formula; space group; experiment; method; E_f [eV/atom]
MnV₅Cl₁₂; C2/m, monoclinic; -; r2SCAN+U+rVV10; -1.62
β-PtO2; Pnnm; PtO2 (phase not stated): formation enthalpy = -133.98 kJ/mol, or -0.46287 eV/atom (298 K); r2SCAN; -0.62
Co₁₇Al₁₅; Fm-3m, cubic; -; r2SCAN; -0.48
KVMoO6; Cc; -; r2SCAN; -2.34